Calculated properties

We ran r²SCAN on Sr2AlAsO6 (Fm-3m) and found that its lattice parameter a is 7.543 Å, its density is 5.774 g/cc and its mean nearest-neighbour (NN) spacing is 2.018 Å.
We ran PBEsol on LuAg2In (#139) (remark: doubtful: the k-mesh, or the interpolation on it, may be too coarse) and found that its lattice parameter a is 4.782 Å and its lattice constant c is 6.884 Å.
When Rh2Sn3Pb (#42) (pressure: 12 GPa) is calculated with r²SCAN, the lattice parameter a is 5.602 Å, the length of lattice vector b is 9.018 Å, the lattice constant c is 8.869 Å, the density is 11.40 g/cc, the mean nearest-neighbour (NN) spacing is 2.737 Å and the minimum first-shell distance around Sn is 2.722 Å.
We ran r²SCAN on SnSi2 (I41/amd) (+1.6% biaxial strain in the (110) plane) and found that its lattice parameter a is 4.107 Å, its lattice constant c is 17.83 Å, its density is 3.864 g/cc, its mean nearest-neighbour (NN) spacing is 2.481 Å, its minimum first-shell distance around Si is 2.425 Å and its maximum first-shell Si–neighbour separation r_max is 2.593 Å.